DFT results

HSE06 gives ScV2B6 (P6/mmm) (remark: doubtful: it includes the strain energy of another functional's geometry) a ΔH_f of -0.84 eV per atom.
PET-OMat-S (machine-learned potential) predicts that Mn4Fe2Pt2PdNi (I4mm) has a ΔH_f of -0.14 eV per atom.
LDA gives Zr2PtGe2 (C2/m) (remark: doubtful: it includes the strain energy of another functional's geometry) a ΔH_f of -0.94 eV per atom.
HSE06 predicts that Ba2Cu3VS6 (C2/c) (remark: doubtful: it includes the strain energy of another functional's geometry) has a ΔH_f of -1.22 eV per atom.
r2SCAN predicts that Mn4Fe2PtNi3 (P4mm) (remark: doubtful: it relaxed to a cell whose proportions differ from the given one's by over 8%) has a ΔH_f of -0.07 eV per atom.
PET-OMat-S (machine-learned potential) gives Ag7Cu2 (C2/m) a ΔH_f of 0.04 eV per atom.
MS0 gives Sb2As2Te3 (Pm) (remark: doubtful: it includes the strain energy of another functional's geometry) a ΔH_f of -0.01 eV per atom.
r2SCAN predicts that CsCdBiBr6 (P312) has a ΔH_f of -1.32 eV per atom.
r2SCAN predicts that Y4N2BrCl5 (Cm) has a ΔH_f of -2.43 eV per atom.
r2SCAN+D3(BJ) gives CuSn2As3 (Cc) a ΔH_f of -0.09 eV per atom.
HSE06 gives Pd6Sn2Si (P-62m) (remark: doubtful: it includes the strain energy of another functional's geometry) a ΔH_f of -0.83 eV per atom.
SevenNet-l3i5 (machine-learned potential) gives GaAl4P2Sb3 (Cm) a ΔH_f of -0.31 eV per atom.
r2SCAN gives Co6Cu2AgAl6 (Fmmm) (remark: doubtful: it includes the strain energy of another functional's geometry) a ΔH_f of -0.22 eV per atom.
r2SCAN gives Pd4Cu3In2 (C2/m) a ΔH_f of -0.34 eV per atom.
r2SCAN gives LiCdInTeSe2 (P1) a ΔH_f of -0.86 eV per atom.
r2SCAN+rVV10 predicts that BeTlCl3 (C2/m) has a ΔH_f of -1.55 eV per atom.
HSE06 predicts that KNa2CrO4 (I-42m) (remark: doubtful: it includes the strain energy of another functional's geometry) has a ΔH_f of -1.80 eV per atom.
MS1 predicts that ZrNb2V3Ir2 (C2) (remark: doubtful: it includes the strain energy of another functional's geometry) has a ΔH_f of -0.44 eV per atom.
AM05 gives Zr3Ti3FeSe2 (P31m) (remark: doubtful: it includes the strain energy of another functional's geometry) a ΔH_f of -0.70 eV per atom.
r2SCAN predicts that Hf6HgBi2 (P-62m) has a ΔH_f of -0.13 eV per atom.
LDA predicts that Cu2HgGeS2Te2 (Fmm2) (remark: doubtful: it includes the strain energy of another functional's geometry) has a ΔH_f of -0.13 eV per atom.
PBEsol gives Rb3RhCl5F (Cm) a ΔH_f of -1.65 eV per atom.
HSE06 gives GaAlSb2 (I-42d) a ΔH_f of -0.27 eV per atom.
vdW-DF predicts that pyrochlore Sc2Si2O7 (Fd-3m) (remark: doubtful: it includes the strain energy of another functional's geometry) has a ΔH_f of -3.26 eV per atom.
r2SCAN gives Hf3Zr6N (Cmc21) a ΔH_f of -0.42 eV per atom.
r2SCAN gives Al5P3Sb2 (Imm2) a ΔH_f of -0.50 eV per atom.
r2SCAN+SOC predicts that CuAg3Zn2Sn2S8 (P1) has a ΔH_f of -0.48 eV per atom.
r2SCAN gives Ti4NiCu3 (Pmm2) a ΔH_f of -0.19 eV per atom.
r2SCAN+SOC gives Sc3Ru2Au (P4/mmm) (remark: doubtful: it includes the strain energy of another functional's geometry) a ΔH_f of -0.78 eV per atom.
PBEsol predicts that Tl5BiTe4 (C2/m) has a ΔH_f of -0.21 eV per atom.
PBEsol predicts that In5GaAs2Sb4 (Cm) has a ΔH_f of -0.10 eV per atom.
PBEsol gives TiRu4SiGe2 (Pmmm) a ΔH_f of -0.55 eV per atom.